Compound & Space group & Case & Method & Remark & Result \\
\hline
CrZrCN & R3m & Hf substituting for Zr, 25% Hf & PBEsol & not the ground state & density of states within about 0.4 eV of the Fermi level 0.555 states/eV per atom; spin polarisation near the Fermi level 49.21 %; net spin moment of the cell 8.675 μB; largest spin moment on one atom 2.024 μB \\
PtPd$_3$In$_4$ & R$\bar{3}$m, #166 & neutral vacant In site (next to 5 Pd and 3 Pt), 32-atom cell, from the pure elements & PET-OMAD-S (machine-learned potential) & - & defect formation energy 1.33 eV \\
LaIrAl$_6$ & P4/mmm, #123 & Zr substitutional on La, 1 in 4 & optB88-vdW & doubtful: it includes the strain energy of another functional's geometry & substitution energy 1.74 eV \\
CdCN$_2$ & R$\bar{3}$m, #166 & (11$\bar{2}$0) surface, 12.3 Å film & LDA & - & ionization energy 5.29 eV \\
Rb$_2$PuCl$_6$ & P$\bar{3}$m1, #164 & (10$\bar{1}$0) surface, 18.8 Å film & HSE06 & - & ionization energy 7.13 eV \\
Si5GeSn4 & I-4m2 & neutral Sn vacancy (site 2 of 2), 30-atom cell, from the pure elements & r2SCAN & doubtful: a label or description may not fit the structure that was computed & defect formation energy 2.23 eV \\
Hf$_2$VS$_4$Te$_2$ & C2/m, #12 & isolated sheet, 1 layer & PBEsol+SOC & - & work function 5.40 eV \\
MgZn3Ga2 & Immm & - & HSE06 & - & density of states within about 0.4 eV of the Fermi level 0.244 states/eV per atom \\
La$_2$Zr$_3$Zn$_2$ & R3m, #160 & (11$\bar{2}$0) surface, 7.6 Å film & vdW-DF-cx & - & work function 2.56 eV \\
HfPtGa6 & R-3m & Ta substituting for Hf, 25% Ta & LDA & - & density of states within about 0.4 eV of the Fermi level 0.321 states/eV per atom \\
PdSnS$_4$ & C2/m, #12 & neutral antisite Sn on the Pd sublattice, 36-atom cell & LDA & - & theoretical widest gap near the Fermi level 0.610 eV; theoretical gap between filled and empty levels 0.610 eV \\
Yb7Au3 & P63mc & neutral Yb interstitial, 40-atom cell & r2SCAN+rVV10 & doubtful: the average over energy may be far from the value at the Fermi level itself, and can even change the other way & density of states within about 0.4 eV of the Fermi level 5.735 states/eV per atom \\
WPtNi & I4mm, #107 & (1 1 0) surface, 9.6 Å film & vdW-DF-C09 & doubtful: it includes the strain energy of another functional's geometry & surface energy 3.31 J/m2 \\
β-Y$_2$Si$_2$O$_7$ & C2/m, #12 & Bi substitutional on Y, 1 in 6 & r2SCAN & - & substitution energy 6.94 eV \\
Al$_4$Zr$_2$C$_5$ & C2/m, #12 & Co substitutional on Al (site 2 of 2), 1 in 12 & r2SCAN+rVV10 & - & density of states within about 0.4 eV of the Fermi level 0.225 states/eV per atom; spin polarisation near the Fermi level 4.69 %; net spin moment of the cell 2.486 μB; largest spin moment on one atom 1.899 μB \\
CrCoGe & P63/mmc & Si substituting for Ge, 1 in 12 & r2SCAN & - & density of states within about 0.4 eV of the Fermi level 0.565 states/eV per atom; spin polarisation near the Fermi level 23.01 %; net spin moment of the cell 39.9 μB; largest spin moment on one atom 2.885 μB \\